First-principles data

SiC7 (P-43m), +2% biaxial strain in the (001) plane by Tersoff (force field) -> strain energy Es 13.17 meV per atom, average in-plane stress (tensile positive) 15.21 GPa
IrCo2 (P-3m1), +2.4% uniaxial strain parallel to [0001] by MACE-MPA-0 (machine-learned potential) (remark: not the ground state) -> strain energy Es 8.292 meV per atom, uniaxial stress σ (positive in tension) 8.725 GPa
Heusler LuCu2In, at 10 GPa by GGA-PBEsol -> calculated VBM–CBM gap 0.00 eV
TiSnSi2O8 (C2) by rSCAN (remark: doubtful: the cells may differ in a second way, such as a distortion that only some of them made, so their differences needn't come from the stated change) -> average electron effective mass 0.99 m₀
Ag4BN2Cl (P4/mmm) by GGA-PBEsol -> lowest optical phonon frequency at Γ (imaginary shown as negative) 37.02 1/cm
HgCuAs (P4/nmm), at 1.5 GPa by PBE+SOC -> D(E) averaged from about 0.2 eV below to about 0.2 eV above EF 0.319 states/eV per atom
GeTi2O6 (C2), constrained to the HfTi2O6 lattice by WC -> calculated VBM–CBM gap 3.22 eV
TiSn3S8 (Pm), +1.6% biaxial strain in the (001) plane by PBE+D3(BJ) -> longest Sn–X distance (X = first-shell neighbor) 2.672 Å, strain component in the direction normal to (001) -1.413 %
GeSSe, 2D sheet by GGA-PBE (remark: doubtful) -> conduction band minimum below the vacuum level 5.55 eV
ordered WS0.5Se1.5 (C2/m), biaxially strained by +3% in the (100) plane by MACE-MPA-0+D3(BJ) (machine-learned potential) -> volume per atom 20.9 Å³/atom
Sc4AlN5 (R-3m), +2.4% biaxial strain in the (0001) plane, other dimensions held by GGA-PBE (remark: doubtful: the gap is so narrow that the bands may be crossed or inverted) -> calculated VBM–CBM gap 0.13 eV
GeSi5C6 (P3m1), constrained to the SnSi5C6 lattice by SCAN -> calculated VBM–CBM gap 2.10 eV
WSiAs (P4/nmm), constrained to the TaSiAs lattice by r²SCAN -> calculated VBM–CBM gap 0.00 eV
Ta3CN2 (Imm2), Imm2 configuration, 50% heteroatomic pairs by GGA-PBEsol -> volume per atom 10.8 Å³/atom
Ca3Pb (Pm-3m), +1.6% uniaxial strain parallel to [001] by r²SCAN (remark: doubtful: differences from other cells or methods may come from unequal k-meshes, smearings or other settings) -> D(E) averaged from about 0.2 eV below to about 0.2 eV above EF 0.146 states/eV per atom, strain energy Es 3.182 meV per atom, uniaxial stress σ (positive in tension) 0.874 GPa
PtNi2Cu4 (R3m), +1% uniaxial strain parallel to [0001] by EAM (force field) -> strain energy Es 0.787 meV per atom, uniaxial stress σ (positive in tension) 2.109 GPa